{"compound": "CrGa₂AlO₆", "space_group": "R3, no. 146", "system": "Sn_Cr, 1 in 4", "method": "DFT-PBEsol", "remark": "doubtful: the moment doesn't fit the electron count, so bands are partly filled on this k-mesh", "theoretical widest gap near the Fermi level [eV]": 1.228, "theoretical gap between filled and empty levels [eV]": 0.000}
{"compound": "ordered Cs₀.₅Rb₀.₅CaBi", "space_group": "P4mm, no. 99", "method": "DFT-PBEsol", "theoretical widest gap near the Fermi level [eV]": 1.005, "theoretical gap between filled and empty levels [eV]": 1.005}
{"compound": "RbAu₃Si", "space_group": "R3, no. 146", "system": "Pb_Si, 1 in 7", "method": "DFT-HSE06", "theoretical widest gap near the Fermi level [eV]": 0.265, "theoretical gap between filled and empty levels [eV]": 0.265}
{"compound": "sodium hexatitanate (Na₂Ti₆O₁₃)", "space_group": "C2/m, no. 12", "system": "neutral v_O (site 1 of 7), 42-atom cell", "method": "r2SCAN+D3(BJ)-ATM", "theoretical widest gap near the Fermi level [eV]": 3.039, "theoretical gap between filled and empty levels [eV]": 0.221, "expt.": "undoped Na2Ti6O13 (C2/m): band gap 3.5 eV (powder)"}
{"compound": "spinel magnesium orthogermanate", "system": "Si_Ge, 1 in 8", "method": "DFT-PBEsol", "theoretical widest gap near the Fermi level [eV]": 3.378, "theoretical gap between filled and empty levels [eV]": 3.378, "expt.": "Mg2GeO4 (spinel, Fd-3m): optical gap 5.1 eV (film, spectroscopic ellipsometry)"}
{"compound": "LaAsS", "space_group": "Pnma, no. 62", "system": "neutral As_S, 48-atom cell", "method": "r2SCANh", "remark": "doubtful", "theoretical widest gap near the Fermi level [eV]": 0.261, "theoretical gap between filled and empty levels [eV]": 0.261}
{"compound": "H2P2ZrO6", "system": "F substituting for O in a sheet, 1 in 18", "method": "DFT-HSE06", "theoretical widest gap near the Fermi level [eV]": 5.106, "net spin moment of the cell [μB]": 1, "largest spin moment on one atom [μB]": 0.475}
{"compound": "CuIn₂AsS₂", "space_group": "I4̄m2, no. 119", "system": "P_S, 1 in 10", "method": "DFT-HSE06", "theoretical widest gap near the Fermi level [eV]": 0.612, "theoretical gap between filled and empty levels [eV]": 0.000}
{"compound": "ordered ZnS₀.₅Se₀.₅", "space_group": "P1, no. 1", "system": "Cd_Zn (site 3 of 8), 1 in 16", "method": "AM05", "theoretical widest gap near the Fermi level [eV]": 1.696, "theoretical gap between filled and empty levels [eV]": 1.696}
{"compound": "Ga₇As₅Sb₂", "space_group": "Imm2, no. 44", "system": "neutral Sb_As (site 3 of 3), 28-atom cell", "method": "HISS", "theoretical widest gap near the Fermi level [eV]": 1.060, "theoretical gap between filled and empty levels [eV]": 1.060}
{"compound": "LiInPb₂O₆", "space_group": "R3, no. 146", "method": "DD-RSH-CAM", "theoretical widest gap near the Fermi level [eV]": 2.241, "theoretical gap between filled and empty levels [eV]": 2.241}
{"compound": "zinc oxide (ZnO)", "space_group": "P3m1, no. 156", "method": "DFT-HSE06", "theoretical widest gap near the Fermi level [eV]": 2.487, "theoretical gap between filled and empty levels [eV]": 2.487, "expt.": "ZnO (P63mc): band gap 3.2 eV (bulk)"}
{"compound": "ordered LiIn₀.₅Ga₀.₅S₂", "space_group": "I4̄, no. 82", "system": "Ge_Ga, 1 in 4", "method": "DFT-HSE06", "theoretical widest gap near the Fermi level [eV]": 2.480, "theoretical gap between filled and empty levels [eV]": 0.000}
{"compound": "Sn4GeS4Se6", "space_group": "P1", "system": "Al substituting for Sn (site 4 of 4), 1 in 8", "method": "HSE06+D3(BJ)", "theoretical widest gap near the Fermi level [eV]": 0.865, "theoretical gap between filled and empty levels [eV]": 0.000}
{"compound": "NaGa₅S₉", "space_group": "P1, no. 1", "system": "middle pair", "method": "DFT-HSE06", "theoretical widest gap near the Fermi level [eV]": 2.660, "theoretical gap between filled and empty levels [eV]": 2.660}
{"compound": "In₈MgSe₇", "space_group": "P3m1, no. 156", "system": "far pair", "method": "DFT-HSE06", "theoretical widest gap near the Fermi level [eV]": 0.313, "theoretical gap between filled and empty levels [eV]": 0.000}